Computed values

Within r2SCAN+U, CuMnTaO$_{6}$ [P4$_{2}$nm, No. 102] is found to have a heat of formation of -2.00 eV per atom.
TiCoRuAl [F-43m] was studied in r2SCAN meta-GGA, where its heat of formation equals -0.74 eV per atom.
Within r2SCAN meta-GGA, Pr$_{3}$Ag$_{4}$Sn$_{4}$ [Immm, No. 71] is found to have a heat of formation of -0.62 eV per atom.
Within r2SCAN meta-GGA, CrAg3Au12 [P4/mmm] is found to have a heat of formation of -0.06 eV per atom.
La4Zn2N [C2/m] was studied in r2SCAN meta-GGA, where its heat of formation equals -0.61 eV per atom.
Sc6C2SeS3 [C2/m] was studied in r2SCAN meta-GGA, where its heat of formation equals -1.70 eV per atom.
Sr2PdAg3Sb4 [P-4m2] was studied in r2SCAN+rVV10, where its heat of formation equals -0.53 eV per atom.
Within r2SCAN+U, Rb2UCl5 [Pnma] is found to have a heat of formation of -2.31 eV per atom.
Within r2SCAN+rVV10, Au4SnBi2Sb [I4/mmm] is found to have a heat of formation of 0.00 eV per atom.
Within r2SCAN+rVV10, RbNaTeBr$_{6}$ [P312, No. 149] is found to have a heat of formation of -1.05 eV per atom.
MgCo4O8 [R3m] was studied in r2SCAN+U, where its heat of formation equals -1.30 eV per atom.
Within r2SCAN meta-GGA, CsAgPdF6 [P312] is found to have a heat of formation of -1.86 eV per atom.
Within r2SCAN meta-GGA, YHfIr2 [P4/mmm] is found to have a heat of formation of -0.95 eV per atom.
Cr$_{6}$AlSi [Pm-3, No. 200] was studied in r2SCAN meta-GGA, where its heat of formation equals -0.05 eV per atom.
Within r2SCAN meta-GGA, Mo$_{9}$Ni$_{7}$P$_{6}$ [P-1, No. 2] is found to have a heat of formation of -0.46 eV per atom.
Ca$_{4}$AuGa [C2/c, No. 15] was studied in r2SCAN meta-GGA, where its heat of formation equals -0.47 eV per atom.
Within r2SCAN+rVV10, Al(SeH)Se [Pm] is found to have a heat of formation of -0.61 eV per atom.
Cs$_{2}$BaP$_{4}$O$_{12}$ [I-4, No. 82] was studied in r2SCAN meta-GGA, where its heat of formation equals -2.59 eV per atom.
Ta$_{3}$Ni$_{5}$Sb$_{5}$ [C2, No. 5] was studied in r2SCAN meta-GGA, where its heat of formation equals -0.32 eV per atom.
La2FeRuAs2O2 [P-4m2, no. 115] was studied in r2SCAN meta-GGA, where its heat of formation equals -2.01 eV per atom.
Within r2SCAN meta-GGA, InOsO$_{4}$ [P2$_{1}$/c, No. 14] is found to have a heat of formation of -1.41 eV per atom.
Mg$_{2}$In$_{5}$Ga$_{2}$ [P-1, No. 2] was studied in r2SCAN meta-GGA, where its heat of formation equals -0.01 eV per atom.
Within r2SCAN+rVV10, NbRhTe$_{5}$ [Cmcm, No. 63] is found to have a heat of formation of -0.42 eV per atom.
Within r2SCAN meta-GGA, Sr$_{2}$CuZnO$_{2}$Se$_{2}$ [P3m1, No. 156] is found to have a heat of formation of -1.78 eV per atom.